1. InBi in P4/nmm, (101) surface, 10.4 Å film: vdW-DF3-opt1 (remark: doubtful) D(E) averaged from about 0.2 eV below to about 0.2 eV above E_F 0.245 states/eV per atom
2. Sb2SeTe2, Te_Sb× (next to 2 Se and 4 Te) in a sheet, 20-atom cell, from the pure elements: LDA (remark: doubtful: it includes the strain energy of another functional's geometry) formation enthalpy 1.01 eV
3. FePd2O6, sheet: TM D(E) averaged from about 0.4 eV below to about 0.4 eV above E_F 0.314 states/eV per atom, spin polarization around the Fermi energy -97.13 %, largest on-site spin moment 1.783 μ_B
4. AsB5P2Sb2 (100) surface in C2, 7.7 Å film: r²SCAN avg. NN distance r_NN 2.037 Å, vertical distance between the film's topmost and bottommost nuclei 7.375 Å, separation of the closest pair of atoms 1.827 Å
5. Nb2SnTi (110) surface in F-43m, 4.6 Å film: r²SCAN avg. NN distance r_NN 2.665 Å, vertical distance between the film's topmost and bottommost nuclei 3.145 Å, separation of the closest pair of atoms 2.578 Å
6. AgZr4 (101) surface in I4/m, 7.1 Å film: BEEF-vdW workfunction 3.53 eV
7. D024 ZrPt3 in P63/mmc, (0001) surface, 20.8 Å film: r²SCAN avg. NN distance r_NN 2.800 Å, vertical distance between the film's topmost and bottommost nuclei 18.52 Å, separation of the closest pair of atoms 2.763 Å
8. PtTeY2 in R3m: r2SCAN+SOC D(E) averaged from about 0.2 eV below to about 0.2 eV above E_F 0.310 states/eV per atom, ⟨v_F⟩ 3.236 10⁵ m/s
9. layered perovskite SRO214 (100) surface, 7.7 Å film: HISS+SOC (remark: doubtful) calculated bandgap energy 0.97 eV
10. Cl6CsKNaU in F-43m: r²SCAN net magnetic moment μ 0.30 Bohr magnetons per atom
11. Heusler Au2InZr, O_i×, 32-atom cell: r2SCAN+D3(BJ)-ATM D(E) averaged from about 0.4 eV below to about 0.4 eV above E_F 0.353 states/eV per atom
12. Au3SbSn2 (100) surface in C2/c, 10.2 Å film: r2SCAN+D3(BJ)-ATM (remark: doubtful: it includes the strain energy of another functional's geometry) surface energy σ 0.56 J m⁻²